compound	space group	case	method	remark	result
CuInO2	P3m1	(11-20) surface, 7.0 Å film	r2SCAN	-	E_surf 0.70 J m-2
rhombohedral Y2PtPdBi2 (11-20)	R3m	7.0 Å film	PBEsol	doubtful	E_vac − EF 3.77 eV
double perovskite LiLa2TaO6 (010)	-	8.6 Å film	HSE06@PBE	-	electron affinity χ 1.55 eV
Chevrel-phase Mo6TlSe8	-	-	PBEsol	-	electronic density of states near the Fermi level (within about 0.4 eV) 0.519 states/eV per atom
rhombohedral GeBi2Te4	R3m	2D slab, 1 layer	PBE	doubtful	ionization potential 4.66 eV
orthorhombic Rh2Sn (010)	Pnma	6.3 Å film	PBEsol	-	E_surf 1.82 J m-2
Pb2SeTe	Pmc21	(010) surface, 7.5 Å film	PBE	-	ionization potential 3.74 eV
O3-potassium chromium disulfide (11-20)	-	7.2 Å film	PBEsol	-	maximum site-projected spin moment 2.680 μ_B
β-AgMgSb (100)	P4/nmm	6.7 Å film	PBE	-	E_surf 0.48 J m-2
rock-salt indium monotelluride	-	neutral Te-site vacancy (VTe), 32-atom cell, Te-rich	MACE-MPA-0 (machine-learned potential)	-	formation enthalpy 1.15 eV
trigonal Ge3C	P3m1	neutral H interstitial (H_i), 36-atom cell	PBEsol	-	electronic density of states near the Fermi level (within about 0.4 eV) 0.211 states/eV per atom
trigonal TiWN	P31m	-	PBE	-	unit-cell edge length a 5.139 angstrom; lattice constant c 4.807 angstrom